With r²SCAN+rVV10, we obtain for a freestanding sheet of FeOCl-type TiNBr (1-layer) a computed band gap of 0.88 eV.
Calculations on Cs2Ag4Cl4IBr [Pm, no. 6] with r²SCAN+D3(BJ) yield a computed band gap of 2.60 eV.
Calculations on Ge2N2O [Cmc21, no. 36] with PBE0@PBE yield a computed band gap of 5.07 eV.
Calculations on a (11-20) slab of In3NP2 [P3m1, no. 156] (slab thickness = 7.9 Å) with HSE06+D3(BJ) yield a computed band gap of 1.46 eV.
With HSE06@PBE, we obtain for perovskite NaSbO3 [Pnma] a computed band gap of 2.99 eV. In the lab, NaSbO3 (ilmenite, R-3) shows a band gap of 3.6 eV.
With HSE06@PBE, we obtain for a (001) slab of KNaTe [Pnma, no. 62] (slab thickness = 4.6 Å) a computed band gap of 2.48 eV.
Calculations on In2SiGeO7 [Cm, no. 8] with revPBE yield a computed band gap of 2.35 eV.
Calculations on the (001) surface of Fe4Co [I4/mmm] (14.3 Å film) with AM05 yield a computed band gap of 0.00 eV.
Calculations on Ti2WSi5Ge [C2] with DFT-PBEsol yield a computed band gap of 0.00 eV.
With DFT-PBE, we obtain for CsGeBr2Cl [Cm] a computed band gap of 1.40 eV.
Calculations on InGa3P2Sb2 [Cm, no. 8] with DFT-PBE yield a computed band gap of 0.00 eV.
With hybrid DFT (HSE06), we obtain for a (010) slab of YScInN3 [Imm2, no. 44] (slab thickness = 7.0 Å) a computed band gap of 2.25 eV.
With PBE0@PBE, we obtain for InAlGaN3 [Cm, no. 8] a computed band gap of 2.89 eV.
Calculations on a (10-10) slab of NaLaTe2 [R-3m, no. 166] (slab thickness = 6.6 Å) with HSE06@PBE yield a computed band gap of 2.18 eV.
With vdW-DF-cx, we obtain for Mg2AgAu [P4/mmm, no. 123] a computed band gap of 0.00 eV.
Calculations on a freestanding sheet of Mo3WS4Te4 with PBE0@PBE yield a computed band gap of 2.20 eV.